{"compound": "near-interface V_Si in the Si(001)/SiO2 system, interface model 3", "system": "3.3 Å on the Si side of interface 2, site bonded to 4 Si atoms", "method": "TASK", "remark": "one site in one model; the defect moves or rebonds away from this site; a nearby site is lower; a lower state of another sort isn't counted; the same calculation in HSE06 missed its lab check", "transition level above valence band of Si (+1/-2) [eV]": 0.78}